First-principles data

Task: estimate the PBE result for a neutral As-on-Ga antisite in In2GaAs3 (Cm) (under -1% of biaxial strain in the (001) plane, 30-atom cell, from the pure elements) (remark: doubtful).
Answer: E_f 1.58 eV

Task: estimate the PBE+D3 result for a neutral Ga vacancy in GaAlP2 (P-4m2) (32-atom cell, from the pure elements).
Answer: E_f 4.67 eV